DFT results

Within r²SCAN+rVV10, SiH4/TiN(111) (Ti-terminated, clean) (coverage 1.08 per nm², reacted: split into SiH2 (on Ti) and 2 × H (on Ti), 2 Si-H bonds opened) (remark: the slab's magnetism is unchecked; the slab's magnetism is probably much exaggerated) is found to have a q_Bader(adsorbate), summed over its original atoms of -2.45 e, a change in work function on adsorption (ΔΦ) of -0.08 eV and an absolute Hirshfeld spin moment of the adsorbate of 0.01 μ_B.

SiH3(NEt2) adsorbed on bare Rh(111) (coverage 1.01 per nm², reacted: split into SiC4H10N (on Rh) and 3 × H (on Rh), 3 Si-H bonds opened) was studied in r²SCAN+rVV10, where its q_Bader(adsorbate), summed over its original atoms equals 0.63 e and its change in work function on adsorption (ΔΦ) equals -1.03 eV.